Simulation summary

Sr2Cu2SSeF2 (P4mm, tetragonal) was studied in r2SCAN, where its me* equals 0.32 m_0.
Within r2SCAN, Sn2PbCd2S5 (C2/m, monoclinic) is found to have a me* of 0.28 m_0.
Within LDA, ordered Si0.25Ge0.75SSe (P1, triclinic) is found to have a me* of 1.01 m_0.
Na4Lu4Se5S3 (Cm) was studied in r2SCAN, where its me* equals 0.48 m_0.
CsRbInBiI6 (F-43m, cubic) was studied in PBEsol, where its me* equals 0.10 m_0.
An atomically thin sheet of MgCd2Cl6 (C2/m, monoclinic) (1-layer) was studied in LDA, where its me* equals 1.60 m_0.
Within LAK, Re2SSe2Te (P-1) is found to have a me* of 1.40 m_0.
An atomically thin sheet of Mg2MnCl6 (C2/m, monoclinic) (1-layer) was studied in HISS, where its me* equals 1.13 m_0.
Cs5AuO2Te (P4/mmm) was studied in rMS-RPBEl (remark: doubtful), where its me* equals 1.07 m_0.
An atomically thin sheet of GeSe (R-3m, rhombohedral) (1-layer) was studied in HSE06, where its me* equals 0.30 m_0.
Within PBEsol, double perovskite La2NiPtO6 (remark: doubtful) is found to have a me* of 3.40 m_0.
Within PBEsol, LaYScAlO6 (R3, rhombohedral) (remark: doubtful) is found to have a me* of 0.97 m_0.
Within M06-SX, ordered Ga2Si0.5Ge0.5Se (I-4, tetragonal) is found to have a me* of 0.08 m_0.
Within r2SCAN+D3(BJ)-ATM, ordered Mg0.875Zn0.125Se0.125Te0.875 (Pmm2, orthorhombic) is found to have a me* of 0.21 m_0.
Within HSE06, Na4In3RhSe8 (R-3m, rhombohedral) is found to have a me* of 0.39 m_0.
ordered Ba0.8Ca0.2Te (R-3m, rhombohedral) was studied in r2SCAN, where its me* equals 0.38 m_0.